DFT (PBEsol) predicts that rock-salt BaTe in Fm-3m (+2% biaxial strain in the (001) plane) has a hole mass (harmonic mean over directions) of 0.364 m_e, a shear modulus (Hill average) of 16.93 GPa, a Young's modulus (Hill average) of 42.11 GPa, an energy relative to the unstrained cell of 7.493 meV/atom and a mean in-plane stress, positive in tension of 1.496 GPa. DFT (PBEsol) predicts that rhombohedral Al4C3 in R-3m, #166 has a lowest optical phonon at the zone centre (negative if imaginary) of 167.1 cm⁻¹, a mean lattice thermal conductivity at 300 K of 26.24 W/(m K), a lattice thermal conductivity across the c axis at 300 K of 27.01 W/(m K), a lattice thermal conductivity along the c axis at 300 K of 24.69 W/(m K) and a mean lattice thermal conductivity at 300 K with a single isotope of each element of 26.29 W/(m K). DFT (PBEsol) gives GaAl2PAs2 in Cm, #8 a longitudinal speed of sound in a polycrystal of 5.897 km/s, a transverse speed of sound in a polycrystal of 3.344 km/s and an elastic Debye temperature of 395.1 K. DFT-LDA gives ScS in Fm-3m, #225 (on the lattice of YS) a density of states within about 0.2 eV of the Fermi level of 0.650 states/eV per atom, a mean Fermi velocity of 6.198 10⁵ m/s, a Drude plasma energy (mean over directions) of 5.857 eV and a resistivity times mean free path, ρλ (mean over directions) of 9.395 10⁻¹⁶ Ω m².